Task: estimate the DFT (PBEsol) result for SrZrO3 in P4/mbm.
Answer: enthalpy of formation -3.39 eV/atom
Experiment gives SrZrO3 (Pnma) a formation enthalpy of -1767.3 kJ/mol, or -3.6634 eV/atom (298 K).

Q: What does DFT (PBEsol) give for HfSi5C5Sn in No. 156?
A: The enthalpy of formation is 0.12 eV/atom.

Q: What does r2SCAN+rVV10 give for La2SbO2 in No. 139 (remark: doubtful: it includes the strain energy of another functional's geometry)?
A: The enthalpy of formation is -3.03 eV/atom.

Task: estimate the DFT (r2SCAN) result for SrHf5 in No. 10.
Answer: enthalpy of formation 0.40 eV/atom

Task: estimate the PET-MAD-S 1.6 (machine-learned potential) result for Au2In6Sn in No. 164 (P3m1-ordered, unlike-pair fraction 17%).
Answer: enthalpy of formation -0.18 eV/atom

Q: What does r2SCAN+rVV10 give for Sn3GeO8 in No. 47 (remark: doubtful: it includes the strain energy of another functional's geometry)?
A: The enthalpy of formation is -1.92 eV/atom.

Task: estimate the PBE+D3(BJ) result for cubic perovskite AgMgF3 in No. 221.
Answer: enthalpy of formation -2.51 eV/atom

Task: estimate the DFT (r2SCAN) result for CuBiH4 in No. 166.
Answer: enthalpy of formation 0.61 eV/atom

Task: estimate the DFT (r2SCAN) result for Sn2SeTe3 in P3m1 (remark: doubtful: it includes the strain energy of another functional's geometry).
Answer: enthalpy of formation -0.05 eV/atom

Q: What does rSCAN give for CdZnIn4O8 in F-43m (remark: doubtful: it includes the strain energy of another functional's geometry)?
A: The enthalpy of formation is -1.72 eV/atom.

Q: What does WC give for KLaHf2Se6 in P4/mmm (remark: doubtful: it includes the strain energy of another functional's geometry)?
A: The enthalpy of formation is -1.34 eV/atom.

Q: What does PBE+D3(BJ) give for Cd2PI in No. 156?
A: The enthalpy of formation is -0.26 eV/atom.

Task: estimate the DFT-LDA result for MgY4ScRh2 in No. 166 (remark: doubtful: it includes the strain energy of another functional's geometry).
Answer: enthalpy of formation -0.26 eV/atom

Task: estimate the rev-vdW-DF2 result for Ge2Ga2S5 in No. 164.
Answer: enthalpy of formation -0.50 eV/atom

Q: What does PET-OMat-S (machine-learned potential) give for NbSeTe in No. 187 (P-6m2-ordered, unlike-pair fraction 35%) (remark: doubtful: it includes the strain energy of another functional's geometry)?
A: The enthalpy of formation is -0.61 eV/atom.

Task: estimate the DFT (PBE) result for RbKNb2O6 in No. 123 (remark: doubtful: it includes the strain energy of another functional's geometry).
Answer: enthalpy of formation -2.38 eV/atom